First-principles data

a regular Si-O bond near the interface of amorphous La2O3 on amorphous SiO2, 2.7 Å into the amorphous SiO2 from interface 1, total charge 0, reaction: Si-O + a free H atom → Si• + H-O by r2SCAN+rVV10 (remark: one path at one site in one model; an end point may not be fully relaxed; may include a change elsewhere in the stack; more than one step, with one saddle converged; not checked against measurements) -> energy of the transition state relative to the neutral site alone and a free H atom 0.11 eV
pristine Si–O bond near the a-SiO2/a-InGaZnO4 interface (structural model 2), 2.1 Å into the amorphous SiO2 from interface 1, total charge 0, reaction: Si-O + a free H atom → Si• + H-O by HISS (remark: one path at one site in one model; an end point may not be fully relaxed; a higher saddle may be missing; more than one step, with one saddle converged; not checked against measurements) -> energy of the transition state relative to the neutral site alone and a free H atom 1.12 eV
O vacancy near the monoclinic-HfO2(001)/amorphous-SiO2 interface, 2.2 Å into the amorphous SiO2 from interface 1, total charge 0, reaction: among the atoms of Si-Si + a free H atom, a step that breaks Si-Si and Si-O and forms Si-H by r2SCAN+rVV10 (remark: one path at one site in one model; a more direct path may be much lower; not checked against measurements) -> energy of the transition state relative to the neutral site alone and a free H atom -0.10 eV
O-vacancy defect near the interface between Si4O5N2 and Si(001), 4.7 Å into the amorphous Si4O5N2 from interface 1, total charge 0, reaction: among the atoms of Si-Si + a free H atom, a step that forms Si-H by DFT (r2SCAN) (remark: one path at one site in one model; a more direct path may be much lower; a doubtful saddle; no saddle lies above both ends; more than one step, with one saddle converged; not checked against measurements) -> energy of the transition state relative to the neutral site alone and a free H atom -0.14 eV
an O vacancy near the interface of orthorhombic Hf0.5Zr0.5O2(100) on amorphous SiO2, 5.0 Å into the amorphous SiO2 from interface 1, total charge 0, reaction: Si-Si + a free H atom → Si• + H-Si, or a bridge of H by r2SCAN+rVV10 (remark: one path at one site in one model; may include a change elsewhere in the stack; not checked against measurements) -> energy of the transition state relative to the neutral site alone and a free H atom -0.14 eV, energy of the final state relative to the neutral site alone and a free H atom -1.68 eV